Simulation summary

alpha-cristobalite SiO<sub>2</sub> (101) surface carrying 4.9 × 10¹⁴ single silanols/cm², gain peak (mostly the O-H stretch of weakly hydrogen-bonded OH bonded to Si; the 3rd highest in wavenumber of 3 such) in the infrared difference spectrum (after less before, reacting groups only, field normal to the surface, 20 cm-1 line width) of the step O-MoOCl3* + H → O-MoOCl2* + HCl (earlier: MoOCl4 binds at O-H and loses Cl as HCl), 1.6 nm² surface cell / r²SCAN+rVV10 (remark: not checked against measurements; the product may have lower forms) / increase in infrared intensity per cell (equivalent single line of the same height): 94 km/mol
adsorbate-free monoclinic ZrO<sub>2</sub>(-111), gain peak (mostly the rock of CH3 bonded to N; the highest in wavenumber of 3 such) in the infrared difference spectrum (after less before, reacting groups only, field normal to the surface, 20 cm-1 line width) of the step SiMe3(NMe2) → SiMe3* + NMe2*, 1.3 nm² surface cell / r²SCAN+rVV10 (remark: not checked against measurements; the product may have lower forms) / increase in infrared intensity per cell (equivalent single line of the same height): 4.8 km/mol